Computed values

According to DFT-r2SCAN, polar orthorhombic (Pca21) ZrO2 with Y on 6.25% of the cation sites, Ce on 3.12% of the cation sites and compensating vacancies on 1.56% of the O sites (stress-free, one quasi-random Zr29Y2CeO63 cell) has an a of 5.300 Å, a unit-cell parameter b of 5.100 Å and a unit-cell dimension along the c axis of 5.136 Å.

At the r²SCAN ΔSCF on r²SCAN+rVV10 geometries level, an N atom (in C8H19MoN2; bonded to C and Mo; accepting an H bond from O; one of 2 alike) of the adsorbed product of the step O-Mo(NtBu)2(NMe2)* → O-MoH(NtBu)2* + MeN=CH2 (earlier: Mo(NtBu)2(NMe2)2 binds at O-H and loses NMe2 as HNMe2) on hydroxylated α-cristobalite SiO₂(101) (single silanols, 4.9 OH/nm²) (coverage 0.61 per nm²) (remark: not checked against measurements; the product may have lower forms) shows a core-level N 1s binding-energy shift (relative to N bonded to C and Mo in gaseous Mo(NtBu)2(NMe2)2) of 0.85 eV, an initial-state part of the N 1s shift (relative to N bonded to C and Mo in gaseous Mo(NtBu)2(NMe2)2) of 1.17 eV and a final-state (screening) part of the N 1s shift (relative to N bonded to C and Mo in gaseous Mo(NtBu)2(NMe2)2) of -0.32 eV.

According to ωB97X-D3(BJ), gaseous SiMe2(NH2)2 (name: diaminodimethylsilane) has a Si Hirshfeld charge of 0.43 e, a Hirshfeld charge per methyl ligand of -0.10 e and a charge on each amido ligand (Hirshfeld) of -0.11 e.

According to RPA@r²SCAN on r²SCAN+rVV10 geometries, layered hexagonal ZnO, held flat (clamped to the wurtzite phase's (0001) plane at +2% biaxial strain) (remark: not checked against measurements) has a film energy relative to the wurtzite-type film of 172.6 meV per formula unit.

According to PBEsol on HSE06 geometries, a vacant Si site in Si₂N₂O (Cmc2₁) (charge +1, spin 1/2, about C1 symmetry) (remark: the state is in doubt) has a N↑ − N↓ summed over all N atoms of 0.33 electrons, a N↑ − N↓ summed over all O atoms of 0.67 electrons and a N↑ − N↓ summed over all Si atoms of -0.01 electrons.

According to r²SCAN-D4//ωB97X-D3(BJ), gaseous InOI (name: iodooxoindium) (remark: not checked against measurements) has a vertical ionization energy of 9.16 eV, an adiabatic IE with rearrangement upon ionization of 7.95 eV and an adiabatic electron affinity (EA_a) of 2.21 eV.

At the r²SCAN+rVV10 level, a single Mo adatom on the Ta(110) surface whose outermost layer is one-quarter Ir (remark: this method missed its lab check on metal adatoms; the added element's arrangement is assumed) shows an adsorption energy relative to the free atom (negative = bound) of -4.885 eV.

According to optB88-vdW//rev-vdW-DF2, CH3NC(CH3)(O)NCH3 adsorbed on Rh(111) (remark: the same calculation in rev-vdW-DF2 missed its lab check) has an E_f (vs. CH₄(g), NH₃(g), H₂O(g), H₂(g)) of 4.06 eV.

According to DFT-HSE06, oxygen vacancy in amorphous indium–gallium–zinc oxide (In:Ga:Zn atomic ratio 3:1:1) (mean over 3 sites with 4 In around the O site) (remark: a learned potential made the glass; probably too shallow; leaves out levels buried in the valence band; some of its traps are shallow in r2SCAN, and may ionise in a larger cell) has an E_d − E_C (filled KS defect level), q = 0 of -0.95 eV.

According to transition-state theory on optB88-vdW//r²SCAN+rVV10, the reaction [C4H10O3P]H* + Hf(NMe2)4 → [C4H10O3P]Hf(NMe2)3* + HNMe2 (Hf(NMe2)4 = tetrakis(dimethylamido)hafnium) at a full inhibitor layer of butylphosphonic acid (bound by BuPO3H2 + OH* → PC4H10O3* + H2O; 3.3 per nm²) on amorphous HfO2 with 6.7 OH per nm² (1.19 nm² cell, gas at 10 Pa) (remark: not checked against measurements; from a constrained structure, not a true saddle; one patch of a glass that a learned potential made; the top may be a constrained point on the way into the layer; with estimated vibrations) has an activation energy of the reaction from the adsorbed state, from the local Arrhenius slope at 250 °C of 0.40 eV, a common logarithm of the forward reaction rate coefficient (per second, from the adsorbed state) at 250 °C of 3.7, a log10 of the rate constant of the reverse reaction in s⁻¹ at 250 °C of 5.8 and a log10 of the reaction probability at 250 °C of -6.4.

According to harmonic transition-state theory on optB88-vdW//rev-vdW-DF2, the reaction SiF2I* → SiFI* + F* on Si-terminated tetragonal WSi2(112) (remark: the same calculation in rev-vdW-DF2 missed its lab check on barriers) has a log10(k_1/s⁻¹), forward step, T = 200 °C of 7.5, a log10(k_1/s⁻¹), forward step, T = 300 °C of 8.3, a log10(k_1/s⁻¹), forward step, T = 400 °C of 8.8 and a log₁₀(k_−1/s⁻¹), reverse step, per site with θ = 1 for each reacting adsorbate, T = 300 °C of 6.6.

At the DFT-r2SCAN level, a substitutional B impurity at the Si site in 4H-SiC (4H polytype, charge -1, C3v symmetry, local vibrational mode: the highest of 3, mostly of atoms other than the defect's B, in a phonon gap) shows a fraction of the mode's kinetic energy on a C atom 1.77 Å from the defect's B atom (largest fraction among 3 such atoms) of 0.17, a kinetic energy fraction of the mode localized on the 2nd largest contributor of the 3 C neighbors at 1.77 Å from the defect B of 0.16, a squared amplitude of the normalised mass-weighted eigenvector on a C atom 1.77 Å from the defect B, 3rd largest of 3 such values of 0.15 and a kinetic energy distribution (KED) fraction for one carbon atom 1.79 Å from the defect's boron of 0.14.

According to r²SCAN+rVV10, acetylacetone (enol) adsorbed on bare Ir(111) (coverage 0.98 per nm², intact) has a shortest O-Ir bond length between adsorbate and surface of 2.04 Å, a shortest C-Ir bond length between adsorbate and surface of 2.17 Å, a largest adsorption-induced change in C-O bond length of 0.142 Å, a largest-magnitude change in C-C bond length on adsorption (signed) of 0.061 Å and a largest adsorption-induced change in O-H bond length of -0.026 Å.

At the PBE0-D3(BJ)//ωB97X-D3(BJ) level, the gas-phase ion-pair formation e⁻ + Ir(EtCp)(C2H4) → Ir(EtCp)⁻ + C2H4⁺ + e⁻ (remark: not checked against measurements) shows a thermochemical threshold at 0 K of 12.24 eV.

According to r²SCAN+rVV10, the etch step *Ti + *OH + HCl(g) → *Ti-Cl + H2O(g) (HCl turning OH into H2O, with its Cl going to Ti; once the site has reacted with 1 HCl) on bare tetragonal SrTiO3(001), TiO2-ended (1.21 nm² cell) has an interatomic Ti-Cl distance in the activated complex (bond made by the reaction) of 2.66 Å, an interatomic O-H distance in the activated complex (bond made by the reaction) of 1.56 Å, a chlorine-hydrogen distance in the transition-state geometry, for the bond that breaks of 1.38 Å, a r‡(O-Sr), shorter of two cleaved bonds of 2.88 Å, an O–Sr distance at the saddle point, longer of two bonds broken by the reaction of 3.04 Å and a r‡(O-Ti), shorter of two cleaved bonds of 2.17 Å.

According to scalar-relativistic Hartree-Fock, a pair of neutral Ca and Re atoms in vacuum (lowest electronic state found, spin-unrestricted) (remark: unlike r2SCAN's) has a twice the total spin projection (2S_z) at 1.5 Å of 3, a twice the total spin projection (2S_z) at 1.6 Å of 3, a twice the total spin projection (2S_z) at 2.2 Å of 5 and a twice the total spin projection (2S_z) at 2.4 Å of 5.